{"compound": "In5GaAsP3Sb2", "space_group": "P1", "method": "DFT-HSE06", "ΔE_f [eV atom⁻¹]": -0.27}
{"compound": "MgCd4Se5", "space_group": "I-4m2", "method": "PET-OMAD-S (machine-learned potential)", "ΔE_f [eV atom⁻¹]": -0.69}